## ZrO2 in Pca21, Au-on-Zr substitution
HSE06 hybrid DFT results
r_min(Au–O), charge state q = -2: 2.08 Å
off-centre displacement of the Au atom at charge -2: 0.26 Å
r_min(Au–O), charge state q = -3: 2.07 Å
off-centre displacement of the Au atom at charge -3: 1.05 Å

## beta-Ga2O3 in C2/m, Au on Ga's site, on the 4i site with 6 O neighbours at a mean 2.00 Å
DD-RSH-CAM results
r_min(Au–O), charge state q = -1: 2.09 Å
off-centre displacement of the Au atom at charge -1: 0.04 Å
r_min(Au–O), charge state q = -2: 2.03 Å
off-centre displacement of the Au atom at charge -2: 1.03 Å